LDA run on Mg/Zr co-substituted wurtzite AlN with cation-site fractions of 8.33% Mg and 8.33% Zr, (0001) film at +3% biaxial strain, one quasi-random Al40Mg4Zr4N48 cell (remark: not checked against measurements) finished: cell length a = 3.253 Å, cell length c = 4.820 Å
r2SCAN+rVV10 run on rutile (101) TiO₂/SiO₂ SL, 1 and 1 cation planes in turn, stress-free, space group P21, the ideal rutile cell's axes (remark: not checked against measurements) finished: a-axis length = 4.317 Å, unit-cell dimension b = 4.378 Å, unit-cell dimension c = 2.854 Å, V/f.u. = 26.97 Å³, maximum deviation of the cell angles from 90° = 0.7 °
r2SCAN+rVV10 run on rock salt AlN with Ca on 4.17% of the cation sites and Ta on 2.08% of the cation sites, stress-free, one quasi-random Al45Ca2TaN48 cell (remark: not checked against measurements) finished: cell length a = 4.087 Å
HSE06 run on wurtzite AlN with Ga on 4.17% of the cation sites and La on 4.17% of the cation sites, stress-free, one quasi-random Al44Ga2La2N48 cell (remark: not checked against measurements) finished: cell length a = 3.144 Å, cell length c = 5.034 Å
PBEsol run on TiO₂ (anatase, 8 f.u.) with Ti partially replaced by 1 La and 1 V, lowest arrangement found, stress-free, space group P1, the ideal anatase cell's axes a ≤ b (remark: not checked against measurements; functionals give different space groups) finished: a-axis length = 3.719 Å, unit-cell dimension b = 3.817 Å, unit-cell dimension c = 10.556 Å, V/f.u. = 37.45 Å³, maximum deviation of the cell angles from 90° = 1.5 °
r²SCAN run on Mg/Si co-substituted AlN in the layered hexagonal phase, kept flat, with cation-site fractions of 12.5% and 12.5%, respectively, stress-free, one quasi-random Al36Mg6Si6N48 cell (remark: not checked against measurements) finished: cell length a = 3.305 Å, cell length c = 4.142 Å
r²SCAN run on tetragonal Ta₃Be₂ in P4/mbm finished: cell length a = 6.4956 Å, cell length c = 3.3338 Å [measured: a = 6.5, c = 3.32 Å (U3Si2 type)]
LDA run on rock-salt MgO with 2 Be for Mg in 16 formula units, one quasi-random cell, (111) film at 0% biaxial strain, space group Cm, pseudocubic axes a ≤ b ≤ c (remark: not checked against measurements) finished: a-axis length = 4.135 Å, unit-cell dimension b = 4.135 Å, unit-cell dimension c = 4.144 Å, V/f.u. = 17.71 Å³, maximum deviation of the cell angles from 90° = 0.5 °
r2SCAN+rVV10 run on layered hexagonal (held flat) GaN with Zn on 25% of the cation sites and Si on 25% of the cation sites, stress-free, one quasi-random Ga24Zn12Si12N48 cell (remark: not checked against measurements) finished: cell length a = 3.253 Å, cell length c = 4.641 Å
PBEsol run on rutile TiO₂ with 1 Ti replaced by Al and 1 by Ta in a supercell of 8 formula units, lowest arrangement found, (110) film clamped to the lattice of MoO2, space group Cm, the ideal rutile cell's axes a ≤ b (remark: not checked against measurements; for one orientation of the dopants) finished: a-axis length = 4.740 Å, unit-cell dimension b = 4.740 Å, unit-cell dimension c = 2.773 Å, V/f.u. = 31.11 Å³, maximum deviation of the cell angles from 90° = 2.8 °
PBEsol run on AlN in the wurtzite structure, (0001) film at -1% biaxial strain (remark: not checked against measurements) finished: cell length a = 3.082 Å, cell length c = 5.012 Å
PBEsol run on cation-deficient rocksalt GaN with 18.8% Ti and 6.25% compensating vacancies on the cation sublattice, stress-free, one quasi-random Ga36Ti9N48 cell (remark: not checked against measurements) finished: cell length a = 4.226 Å